Computed values

r²SCAN predicts that CuNbO3 (#12) has a bulk modulus of 94 GPa.

r²SCAN predicts that Mg15AlTe16 (#12) has a bulk modulus of 31 GPa.

GGA-PBEsol gives HfNb3Ge4Sb3Te (#99) a bulk modulus of 125 GPa.

r²SCAN gives TbNi4B (#191) a bulk modulus of 175 GPa.